Crystal	Space group	System	Theory	Remark	Result
NbZrPb2O6	P4mm, tetragonal	at a pressure of 7.5 GPa	DFT (LDA)	-	electronic density of states near the Fermi level (within about 0.2 eV) 0.403 states/eV per atom
Co4GeSi	P-6m2	-	DFT (PBEsol)	-	electronic density of states near the Fermi level (within about 0.2 eV) 1.067 states/eV per atom
Co2TaCu	P4/mmm, tetragonal	lattice fixed to that of TiTaCo2	DFT (PBEsol)	-	electronic density of states near the Fermi level (within about 0.2 eV) 1.177 states/eV per atom; average Fermi velocity 2.608 10⁵ m/s; largest single-site spin moment (m_max) 0.000 μ_B
CoBiO3	P4mm, tetragonal	at a pressure of 6 GPa	DFT (LDA)	doubtful	electronic density of states near the Fermi level (within about 0.2 eV) 0.523 states/eV per atom